First-principles data

We ran r2SCAN+rVV10 on the reaction O-WCl4* + H2 → O-WHCl3* + HCl (co-reactant's ligand exchange; following O-H* + WCl5 → O-WCl4* + HCl; the grafted W is bonded to one O and one OH of the surface) on SiO2(101) surface (α-cristobalite) bearing 4.9 OH/nm² as single silanols (1.63 nm² cell) and found that its TS distance between the H and Cl atoms that become bonded is 1.45 Å, its TS distance between the W and H atoms that become bonded is 1.79 Å, its R(H-H) in the transition-state geometry, bond broken is 1.10 Å, its TS bond length of the W–Cl bond that is cleaved is 2.71 Å and its lower bound on the TS imaginary frequency is 152 cm^-1.